First-principles data

With B2GP-PLYP-D3(BJ)//ωB97X-D3(BJ), we obtain for the gas-phase dissociative ionization e⁻ + SiHClBrI → SiClBrI + H⁺ + 2 e⁻ (remark: not checked against measurements) a 0 K thermochemical limit for the reaction of 17.18 eV.
With scalar-relativistic Hartree-Fock, we obtain for an isolated pair of neutral Te and Pb atoms (lowest electronic state found, spin-unrestricted) (remark: unlike r2SCAN's) a net number of unpaired spins at a separation of 0.45 Å of 4, a net number of unpaired spins at a separation of 0.7 Å of 4 and a net number of unpaired spins at a separation of 0.9 Å of 2.